DFT results

InGaZnO4 (R3m) with W on 11.1% of the Ga sites (1.4×10²¹ cm⁻³), crystal with Ga and Zn in separate layers, periodic array of neutral dopants, at the undoped r2SCAN lattice, site symmetry m, no spin-orbit coupling by TASK on r²SCAN geometries (remark: not checked against measurements; another form is close in energy, and other methods may prefer it) → calculated mean energy of the majority-spin W d level in the gap (above the valence band edge) 2.48 eV, calculated bottom of the majority-spin W d level in the gap (above the valence band edge) 2.46 eV, calculated top of the majority-spin W d level in the gap (above the valence band edge) 2.49 eV, filling of the majority-spin W d level in the gap 100 %, share on W of the majority-spin W d level in the gap 71 %